| Crystal | Space group | Case | Theory | Remark | Result |
|---|---|---|---|---|---|
| BaCu | R-3m | La substituting for Ba, 1 in 14 | hybrid DFT (HSE06) | - | density of states within about 0.4 eV of the Fermi energy 0.663 states/eV per atom |
| trigonal SrBeAsH | P3m1 | (11-20) slab, 5.9 Å thick layer | PBEsol+D3(BJ) | doubtful: it includes the strain energy of another functional's geometry | specific surface energy 1.31 J m-2 |